With PET-MAD-S 1.6 (machine-learned potential), we obtain for δ′-NbN (P63/mmc) a ΔE relative to the B1 phase of -205.7 meV atom⁻¹.